DFT results

| Compound | Symmetry | Method | Result |
|---|---|---|---|
| gadolinium zinc silicide Gd₂ZnSi₂ | P4/mbm | DFT (r2SCAN) | volume 20.8 Å^3/atom |
| gallium antimonate | I4₁md | r²SCAN+rVV10 | theoretical bandgap 1.77 eV |
| dysprosium palladium germanide DyPdGe₂ | Immm | DFT-PBE | volume 19.6 Å^3/atom |
| thallium uranium oxide TlUO₃ | Pm-3m | DFT (r2SCAN) | theoretical bandgap 1.50 eV |
| Zr-Co-Cu-Sn compound Zr₂Co₃CuSn₂ | P-4m2 | DFT (r2SCAN) | density 8.77 g/cm³; decomposition energy ΔE_d (compound minus competing phases) 61 meV/atom; E_coh 4.82 eV/atom; electronic density of states at the Fermi level N(E_F) 0.39 per eV per atom |
| dysprosium silver germanide DyAgGe | P-62m | DFT (r2SCAN) | formation energy from the elements -0.73 eV/atom |
| bismuth tin bromide BiSnBr₂ | P2₁/m | r²SCAN+rVV10 | volume 34.0 Å^3/atom |
| zirconium cobalt silicide Zr₂CoSi₂ | C2/m | DFT (r2SCAN) | net spin moment 0.00 μB/atom |
| BaSeO3 | P21/m | DD-r²SCANH with spin-orbit coupling | DD-r2SCANH minimum direct gap minus fundamental gap 0.00 eV |
| potassium silver sulfide KAgS | P6₃/mmc | optB86b-vdW | net spin moment 0.00 μB/atom |
| Tl₃CdSbO₅ | P-1 | r²SCAN+rVV10 | net spin moment 0.00 μB/atom |
| KBaCo2O4 | P21 | r²SCAN+U | volume 16.2 Å^3/atom |